Computed values

formula  system  theory  remark  harmonic frequency [cm^-1]
amorphous SiO2 with a surface OH density of 4.1 nm⁻²  band of the Si-O stretch of OH bonded to Si (the lower in wavenumber of 2 such; one mode per cell) at the reacting site after the step O-H* + SiMe3(NMe2) → O-SiMe2(NMe2)* + CH4, slab model with a cell area of 1.5 nm²  rev-vdW-DF2  such values missed their lab check in r2SCAN+rVV10; one small patch, and a learned potential made the glass; the product may have lower forms  904